Y5Os2O12 (C2/m) by DFT-r2SCAN -> formation enthalpy -2.98 eV per atom
RuCuGa2 (I4/mmm) by DFT-r2SCAN -> formation enthalpy -0.19 eV per atom
Cu3GeO4 (Cmcm) by r2SCAN+rVV10 -> formation enthalpy -0.97 eV per atom
La3TiO6 (Cmc21) by DFT-HSE06 -> formation enthalpy -3.40 eV per atom